With HSE06, we obtain for indium-doped wurtzite Al0.67Sc0.33N (4.17% of cation sites) (stress-free, one quasi-random Al30Sc16In2N48 cell) (remark: this method missed its lab check) a calculated band-gap energy (counting any defect levels) of 4.57 eV.
Calculations on wurtzite AlN with In on 4.17% of the cation sites and La on 4.17% of the cation sites (stress-free, one quasi-random Al44In2La2N48 cell) with HSE06 (remark: this method missed its lab check) yield a calculated band-gap energy (counting any defect levels) of 4.38 eV.